First-principles data

Crystal & Space group & Method & Largest atomic magnetic moment [Bohr magnetons] & Js [T] & Magnitude of the spin polarization at the Fermi level [%] & Energy gain of the FM state over the most stable alternative spin configuration [meV per magnetic atom] \\
\hline
AuMn4 & I4/mmm & DFT-r2SCAN & 3.96 & 0.00 & 0.0 & -237 \\